Calculated properties

r2SCAN predicts that Ir on Ga's site in InGaZnO4 (P2/m) (Ga and Zn ordered in rows, charge +2) (remark: such values missed their lab check) has an O 1s initial-state CLS (binding-energy scale, perfect-crystal reference) of one atom at a distance of 1.8 Å from the defect centre of 2.64 eV, an initial-state O 1s core-level binding-energy shift relative to the perfect crystal, averaged over 2 atoms 1.9 Å from the defect center of 2.26 eV, an O 1s initial-state CLS (binding-energy scale, perfect-crystal reference) of one atom at a distance of 2.0 Å from the defect centre of 1.27 eV and an O 1s initial-state CLS (binding-energy scale, perfect-crystal reference) of one atom at a distance of 2.1 Å from the defect centre of 1.70 eV.

transition-state theory on r²SCAN+rVV10 gives the reaction Ru(tmm)(CO)3 → Ru(tmm)(CO)2* + CO (Ru(tmm)(CO)3 = tricarbonyl(trimethylenemethane)ruthenium) at a full inhibitor layer of methanesulfonic acid (bound by MeSO3H + OH* → CH3SO3* + H2O; 0.7 per nm²) on methylated amorphous SiO2 (a model of SiOCH), with 2.8 Si-CH3 and 1.4 OH per nm² (1.45 nm² cell, gas at 10 Pa) (remark: not checked against measurements; one patch of a glass that a learned potential made; the slab may have a lower form; with estimated vibrations) an Arrhenius activation energy at 250 °C, relative to the adsorbed state of 1.80 eV, a log10(A / s⁻¹) for the reaction from the adsorbed state at 250 °C of 13.1, a log10 of the forward rate constant from the adsorbed state (s⁻¹) at 250 °C of -4.3, a log10 of the rate constant of the reverse reaction in s⁻¹ at 250 °C of 10.9, an Arrhenius-form activation energy for release of the gaseous product from the surface at 250 °C of 0.18 eV and a log10 of the attempt frequency for desorption of the volatile product in s⁻¹ at 250 °C of 14.0.